Within r2SCAN+rVV10, BiAu₂SbTe₂ in Cc, No. 9 is found to have a calculated least direct gap of 0.53 eV.
(CF₄)(SF₄) in Cmc2₁, No. 36 was studied in HSE06+D3, where its calculated least direct gap equals 7.08 eV, its density equals 1.98 g/cm³ and its energy above competing phases equals 38 meV/atom.
Within HSE, gamma-Be₂(BO₃)F is found to have a calculated least direct gap of 8.27 eV.
calcium tin telluride (Ca₄SnTe₅) in R-3m, No. 166 was studied in HSE, where its calculated least direct gap equals 2.00 eV and its calculated band gap with spin-orbit coupling equals 1.73 eV.
CsMgH3 in Pnma was studied in HSE, where its calculated least direct gap equals 4.59 eV.
Te₈S in C2, No. 5 was studied in HSE, where its calculated least direct gap equals 1.17 eV.
CuPdSe₂Cl in Pnma, No. 62 was studied in r2SCAN+rVV10, where its calculated least direct gap equals 0.68 eV.
Within HSE, LiHoMgWN₄ in Pna2₁, No. 33 (remark: 4f levels left out) is found to have a calculated least direct gap of 4.28 eV and a calculated band gap with spin-orbit coupling of 3.86 eV.
In₂GaSiSe₃ in P-3m1, No. 164 was studied in HSE06+D3, where its calculated least direct gap equals 1.20 eV, its calculated band gap with spin-orbit coupling equals 1.18 eV, its density equals 5.25 g/cm³ and its energy above competing phases equals 21 meV/atom.
ordered Ge₀.₅Si₀.₅Se₂ in I-4, No. 82 was studied in HSE, where its calculated least direct gap equals 2.90 eV and its density equals 4.18 g/cm³.
gallium molybdenum selenide (Ga₃Mo₂Se₇) in P-6, No. 174 was studied in r2SCAN+rVV10, where its calculated least direct gap equals 1.62 eV.
GeAs4Se8 in F-43m was studied in HSE, where its calculated least direct gap equals 1.49 eV.
Cs3PO4 in Pnma was studied in HSE, where its calculated least direct gap equals 5.19 eV.
SiTe2 in P21/c was studied in HSE, where its calculated least direct gap equals 1.60 eV.
CaSiAs₂ in I-42d, No. 122 was studied in HSE, where its calculated least direct gap equals 2.09 eV.
Mg4ZnSe5 in R3m was studied in HSE, where its calculated least direct gap equals 3.05 eV.
Within r2SCAN+rVV10, K10Sn(PO4)4 in P1 is found to have a calculated least direct gap of 4.38 eV.
cesium strontium hydride (CsSrH₃) in Pm-3m, No. 221 was studied in r²SCAN, where its calculated least direct gap equals 3.26 eV.
Within HSE, InSbSeS2 in R-3m is found to have a calculated least direct gap of 1.21 eV.
thorium(IV) phosphide (Th₃P₄) in I-43d, No. 220 was studied in HSE, where its calculated least direct gap equals 0.82 eV, its density equals 8.50 g/cm³ and its energy above competing phases equals -102 meV/atom. Measurements on Th3P4 (I-43d) find a band gap of 0.43 eV (Th3P4 type) and a density of 8.56 g/cm³.
gadolinia (Gd₂O₃) in C2/m, No. 12 was studied in HSE, where its calculated least direct gap equals 5.34 eV and its calculated band gap with spin-orbit coupling equals 5.30 eV. When Gd2O3 (bixbyite, Ia-3) is measured, the band gap is 5.3 eV.
Ag2AuGe2Si3P6 in Cm was studied in HSE, where its calculated least direct gap equals 0.90 eV.
Within HSE, Lu6Cr3Th11O40 in P-42m is found to have a calculated least direct gap of 3.52 eV.
thallium bismuth fluoride (Tl₃BiF₆) in P2₁/c, No. 14 was studied in HSE, where its calculated least direct gap equals 4.19 eV.